BePbZn2S4 (I-42m) was studied in PET-OMat-S (machine-learned potential), where its wavenumber of the lowest-lying optical phonon at the Brillouin zone centre (negative if imaginary) equals 60.56 cm^-1.
PbZn2HgSe2Te2 (Cm, #8) was studied in HSE06 hybrid DFT, where its wavenumber of the lowest-lying optical phonon at the Brillouin zone centre (negative if imaginary) equals 23.56 cm^-1.